{"formula": "WReS2Se2", "sg": "P-6m2", "xc": "optB88-vdW", "lowest zone-center optical phonon frequency (negative if imaginary) [cm-1]": 21.43}
{"formula": "rocksalt zirconium nitride", "sg": "Fm-3m", "case": "uniaxially strained by -2.4% along [110]", "xc": "PBEsol", "lowest zone-center optical phonon frequency (negative if imaginary) [cm-1]": 492.4}
{"formula": "TaRu2Al", "sg": "P4/mmm", "xc": "LDA", "lowest zone-center optical phonon frequency (negative if imaginary) [cm-1]": 139.4}
{"formula": "Ca3CdO4 (calcium cadmium oxide)", "sg": "Cmmm", "xc": "PBEsol", "lowest zone-center optical phonon frequency (negative if imaginary) [cm-1]": 108.1, "ε∞ (isotropic average)": 4.290, "directionally averaged long-wavelength refractive index": 2.071}
{"formula": "PbZnSeTe", "sg": "R3m", "xc": "MACE-MPA-0 (machine-learned potential)", "lowest zone-center optical phonon frequency (negative if imaginary) [cm-1]": 17.81}
{"formula": "Ti3Mo3Si5 (titanium molybdenum silicide)", "sg": "Cm", "xc": "PET-OMat-S (machine-learned potential)", "remark": "doubtful: it relaxed to a cell whose proportions differ from the given one's by over 8%", "lowest zone-center optical phonon frequency (negative if imaginary) [cm-1]": -65.57}
{"formula": "K2MgH4 (potassium magnesium hydride)", "sg": "I4/mmm", "case": "under biaxial strain of +3.6% in the (001) plane", "xc": "PBEsol", "lowest zone-center optical phonon frequency (negative if imaginary) [cm-1]": 102.3, "ε∞ (isotropic average)": 3.268, "directionally averaged long-wavelength refractive index": 1.808, "ne − no": -0.055}
{"formula": "In2BPSb2", "sg": "P3m1", "xc": "PET-OMAD-S (machine-learned potential)", "lowest zone-center optical phonon frequency (negative if imaginary) [cm-1]": 35.24}
{"formula": "intermetallic Ta3Nb4Ru7", "sg": "P4mm", "xc": "PET-OMat-S (machine-learned potential)", "lowest zone-center optical phonon frequency (negative if imaginary) [cm-1]": 28.26}
{"formula": "intermetallic Ru3Co2Ni", "sg": "P4/mmm", "xc": "PBE", "lowest zone-center optical phonon frequency (negative if imaginary) [cm-1]": 136.5}
{"formula": "zincblende aluminum arsenide", "case": "under biaxial strain of -4.5% in the (110) plane", "expt.": "unstrained AlAs (F-43m): electronic permittivity = 8.16 (300 K)", "xc": "PBEsol", "lowest zone-center optical phonon frequency (negative if imaginary) [cm-1]": 370.5, "ε∞ (isotropic average)": 9.493}
{"formula": "Gd2GaAlO6 (gadolinium gallium aluminum oxide)", "sg": "Cm", "xc": "MACE-MPA-0 (machine-learned potential)", "lowest zone-center optical phonon frequency (negative if imaginary) [cm-1]": 105.4}
{"formula": "CsCuO2 (cesium copper oxide)", "sg": "Cmcm", "case": "under biaxial strain of +1.5% in the (001) plane, other dimensions fixed", "xc": "PBEsol", "lowest zone-center optical phonon frequency (negative if imaginary) [cm-1]": 51.47}
{"formula": "Al5P4As", "sg": "Imm2", "xc": "PBE", "lowest zone-center optical phonon frequency (negative if imaginary) [cm-1]": 90.38}
{"formula": "intermetallic NiAl2", "sg": "P-3m1", "xc": "SevenNet-0 (machine-learned potential)", "lowest zone-center optical phonon frequency (negative if imaginary) [cm-1]": 170.7}
{"formula": "In2AlAs3", "sg": "I-4m2", "case": "-3% uniaxial strain along [110]", "xc": "r2SCAN", "lowest zone-center optical phonon frequency (negative if imaginary) [cm-1]": 51.98}
{"formula": "BiSbSeTe2", "case": "sheet, in-plane uniaxial ε = +1.6%, ⊥ shortest lattice translation", "xc": "PBE", "lowest zone-center optical phonon frequency (negative if imaginary) [cm-1]": 37.44}
{"formula": "Ga3AlAs4", "sg": "I-42m", "case": "+1.5% biaxial strain in the (100) plane", "xc": "GFN1-xTB (tight binding)", "lowest zone-center optical phonon frequency (negative if imaginary) [cm-1]": 60.46}
{"formula": "Co2Ni2GeSi3", "sg": "Pm", "xc": "SevenNet-l3i5 (machine-learned potential)", "lowest zone-center optical phonon frequency (negative if imaginary) [cm-1]": 136.4}
{"formula": "Mg2CdZn2Se5 (magnesium cadmium zinc selenide)", "sg": "Imm2", "xc": "r2SCAN", "lowest zone-center optical phonon frequency (negative if imaginary) [cm-1]": 40.15, "ε∞ (isotropic average)": 5.434, "directionally averaged long-wavelength refractive index": 2.331}
{"formula": "intermetallic Y2AgGa", "sg": "P4/mmm", "case": "under 6 GPa", "xc": "PBEsol", "lowest zone-center optical phonon frequency (negative if imaginary) [cm-1]": 108.8}
{"formula": "ordered Cd0.8Hg0.2S", "sg": "Imm2", "case": "under biaxial strain of +2% in the (001) plane", "xc": "PBEsol", "lowest zone-center optical phonon frequency (negative if imaginary) [cm-1]": 30.73}
{"formula": "intermetallic AuCu2", "sg": "P-3m1", "case": "uniaxial strain ∥ [0001]: -3%, transverse dimensions constant", "xc": "PET-OMAD-S (machine-learned potential)", "lowest zone-center optical phonon frequency (negative if imaginary) [cm-1]": 87.29}
{"formula": "CdZn3SO3", "sg": "Pm", "case": "under biaxial strain of +1.5% in the (001) plane", "xc": "PBEsol", "lowest zone-center optical phonon frequency (negative if imaginary) [cm-1]": 40.61}